First-principles data

crystal  symmetry  system  theory  remark  result
PdAu12In6(0001) surface  No. 148  slab thickness = 8.0 Å  optB86b-vdW  -  E_vac − EF 4.72 eV
MnCo3Ga4  P4/mmm  -  r2SCAN  doubtful  bulk modulus B 145 GPa
PtCoO2  No. 166  Co-site Sn, substitution level 1/7  OFR2  -  electronic density of states near the Fermi level (within about 0.4 eV) 0.372 states/eV per atom
W (tungsten)  -  substitutional Ce dopant, substitution level 1/32  BEEF-vdW  -  electronic density of states near the Fermi level (within about 0.4 eV) 0.530 states/eV per atom
Sr6TiMnSn2O14  Amm2  -  PET-OMat-S (machine-learned potential)  -  ω_max(Γ) of the simulation cell 834.0 1/cm
Sn2SiGe4C  No. 6  -  r2SCAN  -  theoretical density 5.344 g/cm3; nearest-neighbor distance averaged over all atoms 2.258 Å; lattice parameter along the a axis 6.873 Å; unit-cell parameter b 3.966 Å; unit-cell edge length c 6.907 Å; conventional unit cell angle β 110.4 deg
AgGaSeTe  I212121  -  WC  -  theoretical largest gap near EF 0.344 eV; theoretical electronic gap between occupied and empty levels 0.344 eV
NaLiAl2Se4  No. 82  -  PBEsol  -  average volume per atom 24.7 Å3/atom